Within AM05, CaPbSn2O6 (space group Amm2) is found to have a direction-averaged optical dielectric constant of 4.683 and a directionally averaged long-wavelength refractive index of 2.164.
Al1 Au2 Pd3 (space group No. 65) was studied in r2SCAN, where its electronic DOS in a window of about ±0.4 eV centered on the Fermi energy equals 0.277 states/eV per atom.
Within HSE06, a neutral missing Ta atom in Ge1 Ta1 Ti1 (space group No. 157) (27-atom cell) is found to have an electronic DOS in a window of about ±0.4 eV centered on the Fermi energy of 0.360 states/eV per atom.
Al1 F3 H2 O2 Pb1 (space group No. 2) was studied in HSE06, where its calculated widest DOS gap near the Fermi level E_F equals 5.878 eV and its calculated occupied-unoccupied gap equals 5.878 eV.
A neutral Y vacancy in Y2ZnAl (space group P4/mmm) (32-atom cell, from the pure elements) was studied in PET-OMat-S (machine-learned potential), where its E_f equals 2.05 eV.
Within PBEsol, a Hf dopant on a vanadium site in Pt6 Ta1 V1 (space group No. 123) (1 in 4) is found to have a substitutional energy of -2.37 eV.
Within MACE-MPA-0+D3(BJ) (machine-learned potential), a Bi dopant on a Si site (site 2 of 2) in Nb1 O8 Sc1 Si2 (space group No. 82) (1 in 4) is found to have a substitutional energy of 5.65 eV.
Within HSE06, a (110) slab of Ag4 Al1 Au5 (space group No. 123) (4.2 Å film) is found to have a calculated bandgap energy of 0.00 eV.